Al on the Ge site (site 2 of 2) in Co₂Ge₃O₈ in C2/m, monoclinic (1 out of 6) was studied in r²SCAN, where its lattice constant a equals 9.680 Å, its lattice constant b equals 5.697 Å, its lattice constant c equals 4.903 Å, its mean distance from the doped site to its 6 nearest neighbours equals 1.919 Å and its change in volume per atom equals -1.347 %.
Ta4Al5 in I4/mmm was studied in r²SCAN, where its lattice constant a equals 8.823 Å and its lattice constant c equals 3.776 Å.
Within r²SCAN+D3(BJ), Ge on the In site (site 3 of 3) in In₃Se₂S in C2/m, monoclinic (1 out of 18) is found to have a lattice constant a of 11.73 Å, a lattice constant b of 4.043 Å, a lattice constant c of 13.69 Å, a mean distance from the doped site to its 4 nearest neighbours of 2.612 Å and a change in volume per atom of -2.117 %.
Within r²SCAN, Li on the Cu site in intermetallic SrAu₄CuGa₂ in R3̄m, rhombohedral (1 out of 4) is found to have a lattice constant a of 4.408 Å, a lattice constant c of 27.83 Å, a mean distance from the doped site to its 8 nearest neighbours of 2.646 Å and a change in volume per atom of -0.239 %.
LaInOSe₂ in P4/nmm, tetragonal was studied in HSE06, where its lattice constant a equals 4.124 Å, its lattice constant c equals 13.49 Å, its density equals 6.193 g/cm³, its mean distance to the nearest neighbour equals 2.480 Å and its shortest distance between two atoms equals 2.389 Å.
Within PBEsol, Pu substituting for U in K2UO4 in I4/mmm (1 in 5) is found to have a lattice constant a of 4.311 Å, a lattice constant c of 13.14 Å, a mean distance from the doped site to its 6 nearest neighbours of 2.060 Å and a change in volume per atom of -0.559 %.
Within PBEsol, N on the C site (site 1 of 4) in ordered Si₃.₅Ge₁.₅C₂ in P1, triclinic (1 out of 8) is found to have a lattice constant a of 3.080 Å, a lattice constant b of 4.784 Å, a lattice constant c of 13.38 Å and a change in volume per atom of -1.363 %.
magnesium iridium phosphide (MgIrP) in Pnma, orthorhombic was studied in r²SCAN, where its lattice constant a equals 6.386 Å, its lattice constant b equals 3.887 Å and its lattice constant c equals 7.157 Å.
YMnAlS4 in Imma was studied in PBEsol (remark: not the ground state), where its lattice constant a equals 7.409 Å, its lattice constant b equals 7.475 Å and its lattice constant c equals 10.44 Å.
CoPt4 in I4/m was studied in PBEsol, where its lattice constant a equals 6.093 Å, its lattice constant c equals 3.847 Å, its density equals 19.52 g/cm³, its mean distance to the nearest neighbour equals 2.692 Å and its shortest distance between two atoms equals 2.686 Å.
Within r²SCAN, W substituting for Sc (next to 3 C) in Sc3GaCN in P-3m1 (1 in 18) is found to have a lattice constant a of 3.246 Å, a lattice constant c of 19.45 Å, a mean distance from the doped site to its 3 nearest neighbours of 1.970 Å and a change in volume per atom of -1.552 %.
Ir on the Co site (site 2 of 2) in cobalt nickel silicide (Co₄NiSi₁₀) in I4/mmm, tetragonal (with 25% iridium) was studied in r²SCAN, where its lattice constant a equals 3.777 Å, its lattice constant c equals 27.48 Å, its mean distance from the doped site to its 8 nearest neighbours equals 2.458 Å and its change in volume per atom equals 3.990 %.
Within r²SCAN, Bi on the Si site in manganese aluminum silicide (MnAlSi) in I4mm, tetragonal (1 out of 16) is found to have a lattice constant a of 3.032 Å, a lattice constant c of 7.962 Å, a mean distance from the doped site to its 14 nearest neighbours of 2.777 Å and a change in volume per atom of 2.739 %.
Ni on the Si site (6-fold site) in titanium cobalt silicide (TiCoSi₄) in R3̄m, rhombohedral (1 out of 16) was studied in r²SCAN, where its lattice constant a equals 3.606 Å, its lattice constant c equals 23.02 Å, its mean distance from the doped site to its 6 nearest neighbours equals 2.361 Å and its change in volume per atom equals -0.276 %.
Within r²SCAN, Fe on the Al site (5-fold site) in ordered LaPd₂In₀.₅Al₁.₅ in C222, orthorhombic (1 out of 9) is found to have a lattice constant a of 6.315 Å, a lattice constant b of 6.332 Å, a lattice constant c of 10.22 Å, a mean distance from the doped site to its 5 nearest neighbours of 2.535 Å and a change in volume per atom of -0.292 %.
Within r²SCAN, Cu on the Ca site in calcium indium aluminum fluoride (CaInAlF₆) in P312, trigonal (1 out of 6) is found to have a lattice constant a of 5.522 Å, a lattice constant c of 5.703 Å, a mean distance from the doped site to its 6 nearest neighbours of 2.060 Å and a change in volume per atom of -1.366 %.